Simulation summary

La3Ni2O7 [Cmcm], neutral Ni vacancy, Ni-rich by r²SCAN+U -> formation energy 2.79 eV
BaMg2Ge2 [I4/mmm, no. 139], neutral missing Ge atom (v_Ge), Ge-rich growth conditions by r2SCAN meta-GGA -> formation energy 1.59 eV
ZrMoSi [Pnma, no. 62], neutral missing Mo atom (v_Mo), Mo-rich growth conditions by r2SCAN meta-GGA -> formation energy 2.46 eV
CaY2S4 [Pnma, no. 62], neutral missing Y atom (v_Y), Y-rich growth conditions, 4c site at fractional coordinates (0.35, 0.25, 0.3) by r2SCAN meta-GGA -> formation energy 9.39 eV
Fe2BeSi [I4/mmm, no. 139], neutral missing Be atom (v_Be), Be-rich growth conditions by r2SCAN meta-GGA -> formation energy 1.34 eV
Sm2Fe12P7 [P-6, no. 174], neutral missing Sm atom (v_Sm), under Sm-rich growth conditions, lattice site 1d (1/3, 2/3, 0.5) by r2SCAN meta-GGA -> formation energy 3.26 eV
Ta2Cr2C3 [C2/m, no. 12], neutral missing Cr atom (v_Cr), Cr-rich growth conditions by r2SCAN meta-GGA -> formation energy 2.65 eV
chalcopyrite magnesium germanium phosphide, neutral missing P atom (v_P), P-rich growth conditions by r2SCAN meta-GGA -> formation energy 2.42 eV
Ni2V2O7 [P21/c], neutral V vacancy, site 4e at 0.36 0.74 0.03, V-rich by r²SCAN+U -> formation energy 10.26 eV
MgZnSe2 [I-42d], neutral Se vacancy, Se-rich by r²SCAN+rVV10 -> formation energy 4.16 eV
rhombohedral barium titanate [R3m, no. 160], neutral missing Ba atom (v_Ba), Ba-rich growth conditions by r2SCAN meta-GGA -> formation energy 9.84 eV
Pt2Sn3 [P63/mmc], neutral Pt vacancy, Pt-rich by r2SCAN meta-GGA -> formation energy 1.84 eV
FeTi4S8 [C2/m, no. 12], neutral missing S atom (v_S), under S-rich conditions, 4i site with fractional coordinates 0.46, 0, 0.67 by r2SCAN meta-GGA -> formation energy 2.48 eV
Cu2FeGeSe4 [I-42m, no. 121], neutral missing Fe atom (v_Fe), Fe-rich growth conditions by r2SCAN meta-GGA -> formation energy 0.82 eV
Y3Ru [Pnma, no. 62], neutral missing Ru atom (v_Ru), Ru-rich growth conditions by r2SCAN meta-GGA -> formation energy 1.70 eV
YMgGa [P-62m, no. 189], neutral missing Ga atom (v_Ga), under Ga-rich growth conditions, 1a site at x = 0, y = 0, z = 0 by r2SCAN meta-GGA -> formation energy 2.48 eV
β-magnesium molybdate [C2/m, no. 12], neutral missing Mg atom (v_Mg), Wyckoff position 4g (0, 0.18, 0), Mg-rich limit by r2SCAN meta-GGA -> formation energy 9.25 eV
Na2B12H12 (sodium closo-dodecaborate) [P21/c, no. 14], neutral missing B atom (v_B), 4e site (0.26, 0.6, 0.43), under B-rich conditions by r2SCAN meta-GGA -> formation energy 3.88 eV
Bi2Ga4O9 [Pbam, no. 55], neutral missing Bi atom (v_Bi), Bi-rich growth conditions by r2SCAN meta-GGA -> formation energy 6.61 eV
Ca3InP3 [Pnma, no. 62], neutral missing In atom (v_In), In-rich growth conditions by r2SCAN meta-GGA -> formation energy 3.26 eV
AgSbF6 (silver hexafluoroantimonate) [Ia-3, no. 206], neutral missing Sb atom (v_Sb), Sb-rich growth conditions by r2SCAN meta-GGA -> formation energy 10.84 eV
Hf4CuP [P4/mcc], neutral P vacancy, P-rich by r2SCAN meta-GGA -> formation energy 3.60 eV
Ba2Nb5O9 [P4/mmm, no. 123], neutral missing Ba atom (v_Ba), Ba-rich growth conditions by r2SCAN meta-GGA -> formation energy 3.60 eV
CaFe2O4-type strontium scandate, neutral missing O atom (v_O), O-rich growth conditions, 4c site at fractional coordinates (0.38, 0.25, 0.52) by r2SCAN meta-GGA -> formation energy 7.07 eV
ZnAlAsSe [R3m], neutral As vacancy, As-rich by r2SCAN meta-GGA (remark: ends as Zn on As's site beside a vacancy of Zn) -> formation energy 4.52 eV
Pm2Ni3OsGe4 [P-4m2, no. 115], neutral missing Pm atom (v_Pm), Pm-rich growth conditions by r2SCAN meta-GGA -> formation energy 4.48 eV
BaTi4O9 (barium tetratitanate) [Pmmn, no. 59], neutral missing O atom (v_O), 4e site (0.25, 0.1, 0.76), under O-rich conditions by r2SCAN meta-GGA -> formation energy 5.48 eV
Ga4SbAs3 [P-43m, no. 215], neutral missing As atom (v_As), As-rich growth conditions by r²SCAN+rVV10 -> formation energy 3.19 eV
PdIrTeO6 [P-31c, no. 163], neutral missing Pd atom (v_Pd), Pd-rich growth conditions by r2SCAN meta-GGA -> formation energy 1.45 eV
YGaS3 [Ama2, no. 40], neutral missing Y atom (v_Y), Y-rich growth conditions by r²SCAN+rVV10 -> formation energy 8.41 eV
Bi2GeO5 [Cmc21], neutral Bi vacancy, Bi-rich by r2SCAN meta-GGA -> formation energy 6.21 eV
YbMn2Si2 [I4/mmm, no. 139], neutral missing Si atom (v_Si), Si-rich growth conditions by r2SCAN meta-GGA -> formation energy 2.18 eV